{"compound": "orthorhombic Ga5P3As2 (100)", "space_group": "#44", "system": "slab thickness = 7.8 Å", "experimental value": "GaP0.6As0.4 (alloy, F-43m): smallest direct gap = 2.16 eV (polycrystal, 1e+17 carriers per cm³, 300 K, electroreflectance)", "method": "r²SCAN+D4", "theoretical minimum direct band gap [eV]": 1.454}
{"compound": "orthorhombic CsAlSe2 (110)", "space_group": "#40", "system": "slab thickness = 11.0 Å", "method": "N12-SX", "theoretical minimum direct band gap [eV]": 3.329}
{"compound": "monoclinic Cs2TiF4Cl2 (010)", "space_group": "#12", "system": "slab thickness = 10.3 Å", "method": "HISS+SOC", "theoretical minimum direct band gap [eV]": 5.459}
{"compound": "trigonal AlSCl", "space_group": "#156", "method": "r²SCAN+D3(BJ)", "theoretical minimum direct band gap [eV]": 4.623}
{"compound": "monoclinic Mg2TaN3 (010)", "space_group": "#12", "system": "slab thickness = 13.9 Å", "method": "WC", "theoretical minimum direct band gap [eV]": 0.302}
{"compound": "rhombohedral zinc selenide (ZnSe)", "space_group": "#160", "experimental value": "ZnSe (F-43m): band gap = 2.6 eV (0 K)", "method": "HSE06", "theoretical minimum direct band gap [eV]": 2.353}
{"compound": "monoclinic Pb5SnS6 (110)", "space_group": "#10", "system": "slab thickness = 10.8 Å", "method": "r²SCAN", "theoretical minimum direct band gap [eV]": 0.782}
{"compound": "monoclinic InAl2P2As (010)", "space_group": "#8", "system": "slab thickness = 4.0 Å", "method": "HSE06", "theoretical minimum direct band gap [eV]": 2.917}
{"compound": "hexagonal SnGe (0001)", "space_group": "#194", "system": "slab thickness 7.1 Å, H-passivated", "method": "TM", "theoretical minimum direct band gap [eV]": 0.237}
{"compound": "hexagonal In3P2As (10-10)", "space_group": "#186", "system": "slab thickness = 10.9 Å", "method": "HSEsol", "theoretical minimum direct band gap [eV]": 1.411}
{"compound": "trigonal GaSiO3 (10-11)", "space_group": "#162", "system": "slab thickness = 10.1 Å", "method": "HSE06", "theoretical minimum direct band gap [eV]": 4.765}
{"compound": "Al3As2Sb", "space_group": "Pmn21", "system": "(100) surface, 12.4 Å film", "method": "sX-LDA", "theoretical minimum direct band gap [eV]": 1.363}
{"compound": "orthorhombic ytterbium(II) bromide (YbBr2)", "space_group": "#60", "system": "(110) slab, slab thickness = 10.1 Å", "method": "HSE12s", "theoretical minimum direct band gap [eV]": 4.060}
{"compound": "Be2HgZnS4", "space_group": "Cm", "system": "(010) surface, 5.5 Å film", "method": "r²SCAN", "theoretical minimum direct band gap [eV]": 2.601}
{"compound": "rhombohedral CuAlF6 (11-20)", "space_group": "#148", "system": "slab thickness = 4.8 Å", "method": "r²SCAN", "theoretical minimum direct band gap [eV]": 1.127}
{"compound": "lapieite (CuNiSbS3)", "system": "(010) slab, slab thickness = 7.4 Å", "method": "vdW-DF2", "remark": "doubtful: the gap is so narrow that the bands may be crossed or inverted", "theoretical minimum direct band gap [eV]": 0.200}